Calculated properties

Compound & System & Theory & Remark & O 1s binding energy (referenced to the vacuum level of the adsorbate-free surface, calibrated to one measured line) [eV] & O 1s CLS relative to the substrate component [eV] & Initial-state contribution to the O 1s core-level shift relative to the substrate peak [eV] & Final-state contribution to the O 1s core-level shift relative to the substrate peak [eV] \\
\hline
hydroxyl-covered monoclinic HfO2(-111) with OH densities of 2.3 nm⁻² (terminal) and 2.3 nm⁻² (bridging) & O atom (bonded to S, and to Hf of the surface; one of 2 alike) of intact adsorbed SO2, adsorbate coverage of 0.76 per nm² & r²SCAN ΔSCF on r²SCAN+rVV10 geometries & its lab check passed, but had no case like this & 536.77 & 1.56 & 0.76 & 0.80 \\